Task: estimate the HSE06 with spin–orbit coupling result for n-type conduction in rock-salt BiSc (Fm-3m).
Answer: Seebeck coefficient α for a doping density of 1e+18/cm³ at 900 K -14 μV K⁻¹, Seebeck coefficient α for a doping density of 1e+19/cm³ at 900 K -14 μV K⁻¹, Seebeck coefficient α for a doping density of 1e+20/cm³ at 900 K -15 μV K⁻¹ and Seebeck coefficient α for a doping density of 1e+21/cm³ at 900 K -17 μV K⁻¹

Task: estimate the r²SCAN with spin–orbit coupling result for holes in Cs2SiF6 (Fm-3m) (remark: The holes are so heavy that they may hop rather than move in bands, which the calculation assumes).
Answer: Seebeck coefficient α for a doping density of 1e+18/cm³ at 900 K 913 μV K⁻¹, Seebeck coefficient α for a doping density of 1e+19/cm³ at 900 K 716 μV K⁻¹, Seebeck coefficient α for a doping density of 1e+20/cm³ at 900 K 518 μV K⁻¹ and Seebeck coefficient α for a doping density of 1e+21/cm³ at 900 K 318 μV K⁻¹